Simulation summary

With LAK ΔSCF on r2SCAN geometries, we obtain for a Ga atom (neighbours O at 1.90, 1.93 and 1.99 Å; H at 1.51 Å; nearest metal Ga at 2.94 Å; 1.51 Å from the defect) at an O vacancy holding one H (charge +1; as H on metal; the missing O was bonded to 3 Ga; nearest metals Ga at 1.6 Å, Ga at 2.8 Å, Ga at 3.0 Å, Ga at 3.1 Å and Ga at 3.3 Å) in amorphous Ga2O3 (remark: not checked against measurements; a learned potential made the glass; without the cell's charged background, about 0.2 eV higher per unit of positive charge) a Ga 2p core-level shift (CLS) from the mean Ga binding energy in the pristine film of 0.40 eV.